Calculated properties

1. free-standing rutile (P42/mnm) TiO2(110) slab with 3 cation layers, bare: PBEsol on r2SCAN+rVV10 geometries (remark: not checked against measurements; these methods wrongly put other TiO2 phases below rutile) total energy minus that of the bulk rutile (P42/mnm) phase 337.0 meV per cation